Computed values

According to PBEsol, Ac2NTe (P4/nmm) has a volume per atom of 28.3 Å3/atom. Experiment gives Ni (Fm-3m) a saturation moment per atom of 0.6 μB (bulk value). At the r2SCAN level, Ni (Pm-3n) shows a net magnetization of 0.71 Bohr magnetons per atom.